Computed values

We ran RPA, on RPBE's structures on orthorhombic CoTe3(001) surface (Pnnm) (sites: 1) and found that its adsorption energy of COOH in the RPA is -0.34 eV, its adsorption energy of HCOO in the RPA is -0.74 eV and its adsorption energy of COOH less that of HCOO in the RPA is 0.40 eV.
We ran r2SCAN+rVV10 on K2ZnZrSe3S (Cm) and found that its volume is 25.3 Å³/atom.
When tetragonal GeSi4 (P41212) is calculated with r2SCAN+rVV10, the energy of formation is 0.05 eV/atom.
When hexagonal NiPt(20-21) surface (P63/mmc) is calculated with DFT (r2SCAN), the surface energy is 1.75 J/m2.
When tetragonal Nb2Ni5Cu(112) surface (P4/mmm) (spin-unpolarized) is calculated with DFT (r2SCAN), the work function is 4.71 eV.
We ran DFT (r2SCAN) on hexagonal Ir2In2Sn (P63/mmc) and found that its net moment is 0.00 μB/atom.
When the (201) surface of Cs2Cd3S4 (Pnma) is calculated with r2SCAN+rVV10, the surface energy is 0.52 J/m2.
We ran DFT (r2SCAN) on tetragonal Ti2RuIr (P4/mmm) and found that its density is 11.04 g/cm³, its energy above competing phases is 31 meV/atom, its cohesive energy is 6.57 eV/atom and its states at Fermi level is 0.67 per eV per atom.
When beta-In2Se3 (R-3m) is calculated with DFT (r2SCAN), the energy of formation is -0.66 eV/atom. As measured, In2Se3 (phase not stated) has a formation enthalpy of -82 kcal/mol (298 K).
We ran DFT (r2SCAN) on hexagonal KZnP (P63/mmc) and found that its density is 3.10 g/cm³, its energy above competing phases is -106 meV/atom and its cohesive energy is 2.50 eV/atom.
When cubic LiScC (F-43m) is calculated with TASK, the computed excess of the least direct gap over the band gap in TASK is 0.00 eV.
When rhombohedral CoGa4 (R-3m) is calculated with DFT (r2SCAN), the shear modulus is 45 GPa and the Young's modulus is 112 GPa.